First-principles data

PBEsol on r2SCAN geometries run on Pd on W's site in amorphous Ta40W35Si25, mean over sites (remark: not checked against measurements; a learned potential made the glass; only 2 sites gave a value) finished: E_sub with μ_Pd and μ_W set to the bulk elements = -0.64 eV
rev-vdW-DF2 run on substitutional Hf on the Si site 4.5 Å below the Mo/Si-terminated (110) surface of tetragonal MoSi₂ (remark: this method missed its lab check on pure metals) finished: formation energy of substitutional Hf on the Si site (referenced to the elemental solids) = 1.51 eV
r2SCAN+rVV10 on rescaled rev-vdW-DF2 geometries run on single zirconium atom substituted into the tungsten lattice 4.4 Å beneath the (110) face (remark: the same calculation in rev-vdW-DF2 missed its lab check on pure metals) finished: formation energy of substitutional Zr on the W site (referenced to the elemental solids) = 0.04 eV
PBEsol on r2SCAN geometries run on Bi on Ti's site in amorphous TiSi, mean over sites (remark: not checked against measurements; a learned potential made the glass) finished: E_sub with μ_Bi and μ_Ti set to the bulk elements = 2.71 eV
RPBE on rescaled rev-vdW-DF2 geometries run on single Ir_Si substitution in the top atomic plane of the Si-terminated (021) surface of C49-TiSi₂, a < c < b setting (remark: the same calculation in rev-vdW-DF2 missed its lab check on pure metals; the real surface would probably be partly covered by its own adatoms) finished: formation energy of substitutional Ir on the Si site (referenced to the elemental solids) = 0.54 eV, seg. energy (ref. like site at depth 5.4 Å, negative favors this site) = -0.29 eV
rev-vdW-DF2 run on single niobium atom substituted into the rhodium lattice 2.2 Å beneath the (111) face (remark: this method missed its lab check on pure metals) finished: formation energy of substitutional Nb on the Rh site (referenced to the elemental solids) = -2.42 eV, seg. energy (ref. like site at depth 4.3 Å, negative favors this site) = -0.55 eV
RPBE on r2SCAN geometries run on Zr-for-Ti substitution in amorphous Ti₃₅Al₁₅N₅₀, site-averaged (remark: not checked against measurements; a learned potential made the glass) finished: E_sub with μ_Zr and μ_Ti set to the bulk elements = -0.02 eV
RPBE on rescaled rev-vdW-DF2 geometries run on Ru(101̄1) with one top-layer Ru atom replaced by Ir (remark: the same calculation in rev-vdW-DF2 missed its lab check on pure metals) finished: formation energy of substitutional Ir on the Ru site (referenced to the elemental solids) = -0.40 eV, seg. energy (ref. like site at depth 4.4 Å, negative favors this site) = -0.17 eV
RPBE on r2SCAN geometries run on Na on Ti's site in amorphous Ti35Al15N50, mean over sites (remark: not checked against measurements; a learned potential made the glass) finished: E_sub with μ_Na and μ_Ti set to the bulk elements = 1.88 eV
r2SCAN+rVV10 on rescaled rev-vdW-DF2 geometries run on substitutional H on the Ni site 3.8 Å below the Ni-terminated δ-Ni₂Si(100) surface, axes b < a < c, H sits at the side of the vacancy, whose formation is included (remark: the same calculation in rev-vdW-DF2 missed its lab check on pure metals; the clean slab may be magnetic) finished: substitution energy of H for Ni, H from gaseous ½ H₂, Ni returned to ferromagnetic solid Ni = 1.77 eV
PBEsol on r2SCAN geometries run on Ge on Ru's site in amorphous Ru80P20, mean over sites (remark: not checked against measurements; a learned potential made the glass) finished: E_sub with μ_Ge and μ_Ru set to the bulk elements = -0.55 eV
RPBE on rescaled rev-vdW-DF2 geometries run on single hydrogen atom substituted into the iridium lattice 3.8 Å beneath the (100) face, including vacancy formation, with H sitting at the side of the vacancy (remark: the same calculation in rev-vdW-DF2 missed its lab check on pure metals; the real surface reconstructs, unlike this one) finished: H-for-Ir substitution energy vs. ½ H₂(g) and bulk Ir = 1.97 eV
PBEsol on r2SCAN geometries run on Ga-for-W substitution in amorphous W₂C, site-averaged (remark: not checked against measurements; a learned potential made the glass) finished: E_sub with μ_Ga and μ_W set to the bulk elements = 0.71 eV
RPBE on rescaled rev-vdW-DF2 geometries run on Mo in place of one N atom 0.8 Å below the N-terminated ε-TaN(10-11) surface, Mo relaxes off the site (remark: the same calculation in rev-vdW-DF2 missed its lab check on pure metals) finished: defect formation energy of substitutional Mo at N site, referenced to elemental solid Mo and gaseous NH₃ minus 3/2 H₂ = 2.32 eV
rev-vdW-DF2 run on Mg in place of one Ni atom in the top plane of the ferromagnetic Ni(111) surface (remark: this method missed its lab check on pure metals) finished: ΔE for host + Mg(s) → host with Mg replacing one Ni + Ni(s, ferromagnetic) = -1.04 eV, seg. energy (ref. like site at depth 4.0 Å, negative favors this site) = -0.92 eV
rev-vdW-DF2 run on Sc_Ti defect 1.3 Å beneath the Al-terminated (110) surface of Al₃Ti (remark: this method missed its lab check on pure metals) finished: formation energy of substitutional Sc on the Ti site (referenced to the elemental solids) = 0.12 eV, seg. energy (ref. like site at depth 4.0 Å, negative favors this site) = -0.02 eV
PBEsol on r2SCAN geometries run on Ni-for-Ta substitution in amorphous Ni₅₀Ta₅₀, site-averaged (remark: not checked against measurements; a learned potential made the glass; only 2 sites gave a value) finished: E_sub with μ_Ni and μ_Ta set to the bulk elements = -0.34 eV
BEEF-vdW on rescaled rev-vdW-DF2 geometries run on one W atom filling a single Si vacancy 5.1 Å beneath the Si/Ti-terminated (0001) facet of Ti₅Si₃ (remark: the same calculation in rev-vdW-DF2 missed its lab check on pure metals; run without spin, though it may be magnetic) finished: formation energy of substitutional W on the Si site (referenced to the elemental solids) = 3.24 eV
RPBE on rescaled rev-vdW-DF2 geometries run on Ir substituting for one Si atom at a depth of 2.5 Å in Si-terminated tetragonal WSi₂(112) (remark: the same calculation in rev-vdW-DF2 missed its lab check on pure metals) finished: formation energy of substitutional Ir on the Si site (referenced to the elemental solids) = 1.50 eV, seg. energy (ref. like site at depth 4.4 Å, negative favors this site) = -0.72 eV
PBEsol on r2SCAN geometries run on Y-for-Ta substitution in amorphous TaB₂, site-averaged (remark: not checked against measurements; a learned potential made the glass) finished: E_sub with μ_Y and μ_Ta set to the bulk elements = 0.40 eV
RPBE on rescaled rev-vdW-DF2 geometries run on Ag_Ni defect 4.3 Å beneath the Al-terminated (100) surface of NiAl (remark: the same calculation in rev-vdW-DF2 missed its lab check on pure metals; the clean slab may be magnetic; run without spin, though it may be magnetic) finished: ΔE for host + Ag(s) → host with Ag replacing one Ni + Ni(s, ferromagnetic) = 1.71 eV
r2SCAN+rVV10 on rescaled rev-vdW-DF2 geometries run on Ta(110) with one top-layer Ta atom replaced by Rh (remark: the same calculation in rev-vdW-DF2 missed its lab check on pure metals) finished: formation energy of substitutional Rh on the Ta site (referenced to the elemental solids) = -1.46 eV, seg. energy (ref. like site at depth 4.6 Å, negative favors this site) = -0.03 eV
DFT-r2SCAN run on P-for-Ru substitution in amorphous Ru₇₂B₂₈, site-averaged (remark: not checked against measurements; a learned potential made the glass) finished: E_sub with μ_P and μ_Ru set to the bulk elements = -0.41 eV
RPBE on r2SCAN geometries run on Hf-for-Ta substitution in amorphous TaB₂, site-averaged (remark: not checked against measurements; a learned potential made the glass) finished: E_sub with μ_Hf and μ_Ta set to the bulk elements = -0.45 eV
rev-vdW-DF2 run on single niobium atom substituted into the platinum lattice 2.3 Å beneath the (111) face (remark: this method missed its lab check on pure metals) finished: formation energy of substitutional Nb on the Pt site (referenced to the elemental solids) = -3.70 eV, seg. energy (ref. like site at depth 4.6 Å, negative favors this site) = -0.30 eV
RPBE on rescaled rev-vdW-DF2 geometries run on single tantalum atom substituted into the molybdenum lattice 5.2 Å beneath the (111) face (remark: the same calculation in rev-vdW-DF2 missed its lab check on pure metals) finished: formation energy of substitutional Ta on the Mo site (referenced to the elemental solids) = -0.36 eV
RPBE on rescaled rev-vdW-DF2 geometries run on one gallium atom incorporated on the titanium sublattice of TiSi at 5.1 Å below the Si/Ti-terminated (210) face, axes b < c < a (remark: the same calculation in rev-vdW-DF2 missed its lab check on pure metals) finished: E_form(Ga_Ti) with respect to GaH₃(g) − 3/2 H₂(g) and solid Ti = 2.29 eV
DFT-r2SCAN run on Bi on Ni's site in amorphous Ni50Zr50, mean over sites (remark: not checked against measurements; a learned potential made the glass; only 2 sites gave a value) finished: E_sub with μ_Bi and μ_Ni set to the bulk elements = 0.96 eV
PBEsol on r2SCAN geometries run on Bi-for-Ta substitution in amorphous Cu₅₀Ta₅₀, site-averaged (remark: not checked against measurements; a learned potential made the glass; only 2 sites gave a value) finished: E_sub with μ_Bi and μ_Ta set to the bulk elements = 1.15 eV
rev-vdW-DF2 run on P_Si defect 0.4 Å beneath the Sc-terminated (010) surface of ScSi, lattice parameters c < a < b (remark: this method missed its lab check on pure metals) finished: E_form(P_Si) with respect to PH₃(g) − 3/2 H₂(g) and solid Si = -0.87 eV
DFT-r2SCAN run on Bi-for-Zr substitution in amorphous Zr₄₁Si₁₁N₄₈, site-averaged (remark: not checked against measurements; a learned potential made the glass) finished: E_sub with μ_Bi and μ_Zr set to the bulk elements = 4.81 eV
RPBE on r2SCAN geometries run on Si on Ru's site in amorphous Ru46W28N26, mean over sites (remark: not checked against measurements; a learned potential made the glass; only 2 sites gave a value) finished: E_sub with μ_Si and μ_Ru set to the bulk elements = -0.90 eV